AgCu2Al in Cmmm was studied in PBEsol+D3, where its density of states N(E) averaged over approximately E$_{F}$ ± 0.2 eV equals 0.287 states/eV per atom and its ⟨v$_{F}$⟩ equals 9.746 10⁵ m/s.
TaNb3AsP3 in Pmm2 was studied in PBEsol (remark: doubtful), where its density of states N(E) averaged over approximately E$_{F}$ ± 0.2 eV equals 0.116 states/eV per atom.
ZrTi$_{3}$N$_{4}$ in R$\bar{3}$m, #166 was studied in PBEsol, where its density of states N(E) averaged over approximately E$_{F}$ ± 0.2 eV equals 0.390 states/eV per atom.
TaNbC$_{2}$ in Pmma, #51 (with the lattice vectors of TaNbN$_{2}$) was studied in PBE, where its density of states N(E) averaged over approximately E$_{F}$ ± 0.2 eV equals 0.488 states/eV per atom.
InAl in Cmmm was studied in LDA, where its density of states N(E) averaged over approximately E$_{F}$ ± 0.2 eV equals 0.445 states/eV per atom and its ⟨v$_{F}$⟩ equals 14.80 10⁵ m/s.
IrPtGeSi in Pm was studied in r2SCAN+rVV10, where its density of states N(E) averaged over approximately E$_{F}$ ± 0.2 eV equals 0.143 states/eV per atom.
rutile IrO$_{2}$ (uniaxially strained by -4.5% along [001]) was studied in revTPSS, where its density of states N(E) averaged over approximately E$_{F}$ ± 0.2 eV equals 0.477 states/eV per atom.
CaPt5 in P6/mmm was studied in r2SCAN, where its density of states N(E) averaged over approximately E$_{F}$ ± 0.2 eV equals 0.550 states/eV per atom.
TiAs in P6$_{3}$/mmc, #194 was studied in r2SCAN, where its density of states N(E) averaged over approximately E$_{F}$ ± 0.2 eV equals 0.467 states/eV per atom.
Within r2SCAN, Nb2CTi in R-3m is found to have a density of states N(E) averaged over approximately E$_{F}$ ± 0.2 eV of 0.881 states/eV per atom and a ⟨v$_{F}$⟩ of 3.365 10⁵ m/s.
Within r2SCAN, AlB2-type ThNi$_{2}$ (with the lattice vectors of ThCu$_{2}$) is found to have a density of states N(E) averaged over approximately E$_{F}$ ± 0.2 eV of 1.171 states/eV per atom, a ⟨v$_{F}$⟩ of 2.758 10⁵ m/s and a maximum spin magnetic moment on a single atom of 0.000 Bohr magnetons.
Within PBEsol, a two-dimensional structure of MoReS$_{2}$Se$_{2}$ (uniaxially strained in-plane by +1.5%, normal to a shortest lattice vector) is found to have a density of states N(E) averaged over approximately E$_{F}$ ± 0.2 eV of 0.462 states/eV per atom, a strain energy of 1.622 meV/atom and a uniaxial stress (tension positive) of 1.232 N/m.
Within PBE, CaZrCd$_{4}$Sb$_{4}$ in P2/m, #10 (remark: doubtful) is found to have a density of states N(E) averaged over approximately E$_{F}$ ± 0.2 eV of 0.329 states/eV per atom.
alpha-WC (-1.5% (0001) biaxial strain) was studied in LDA, where its density of states N(E) averaged over approximately E$_{F}$ ± 0.2 eV equals 0.137 states/eV per atom.
Within PBE, Ni$_{4}$MgSi in P$\bar{6}$m2, #187 is found to have a density of states N(E) averaged over approximately E$_{F}$ ± 0.2 eV of 0.623 states/eV per atom.
body-centered cubic Sr was studied in PBEsol, where its density of states N(E) averaged over approximately E$_{F}$ ± 0.2 eV equals 1.147 states/eV per atom, its ⟨v$_{F}$⟩ equals 2.841 10⁵ m/s, its shear modulus (VRH average) equals 6.99 GPa, its E$_{Hill}$ equals 17.71 GPa, its C11 equals 15.28 GPa and its C12 equals 11.33 GPa. In the lab, Sr (fcc, Fm-3m) shows a Young's modulus of 16 GPa. In the lab, Sr (α (A1), Fm-3m) shows a shear modulus of 6.03 GPa (298 K).
Ni$_{2}$Cu$_{3}$Al$_{5}$ in P4/mmm, #123 was studied in PBE, where its density of states N(E) averaged over approximately E$_{F}$ ± 0.2 eV equals 0.226 states/eV per atom.
Within revPBE, nickeline (NiAs) in P6$_{3}$/mmc, #194 (under an applied pressure of 5 GPa) is found to have a density of states N(E) averaged over approximately E$_{F}$ ± 0.2 eV of 0.565 states/eV per atom and a ⟨v$_{F}$⟩ of 5.392 10⁵ m/s.
V$_{2}$RuFe in P4/mmm, #123 (-0.8% (100) biaxial strain) was studied in LAK (remark: doubtful), where its density of states N(E) averaged over approximately E$_{F}$ ± 0.2 eV equals 0.923 states/eV per atom, its spin polarization ratio near the Fermi energy equals 11.02 % and its maximum spin magnetic moment on a single atom equals 2.274 Bohr magnetons.
CuNiSeTe in R3m, #160 was studied in PBEsol, where its density of states N(E) averaged over approximately E$_{F}$ ± 0.2 eV equals 0.611 states/eV per atom and its ⟨v$_{F}$⟩ equals 5.524 10⁵ m/s.
Within LDA, InN in P-6m2 is found to have a density of states N(E) averaged over approximately E$_{F}$ ± 0.2 eV of 0.169 states/eV per atom, a ⟨v$_{F}$⟩ of 4.137 10⁵ m/s and an E − E$_{WZ}$ of 544.7 meV/atom.
Cu$_{2}$BiSb in P$\bar{6}$m2, #187 was studied in r2SCAN, where its density of states N(E) averaged over approximately E$_{F}$ ± 0.2 eV equals 0.406 states/eV per atom and its ⟨v$_{F}$⟩ equals 7.891 10⁵ m/s.
Al$_{2}$AsN in P4/mmm, #123 (uniaxially strained by -1.5% along [100]) was studied in LDA (VWN), where its density of states N(E) averaged over approximately E$_{F}$ ± 0.2 eV equals 0.161 states/eV per atom and its ⟨v$_{F}$⟩ equals 4.006 10⁵ m/s.
Y$_{2}$NiSi$_{3}$ in P$\bar{6}$m2, #187 was studied in PBEsol, where its density of states N(E) averaged over approximately E$_{F}$ ± 0.2 eV equals 0.745 states/eV per atom.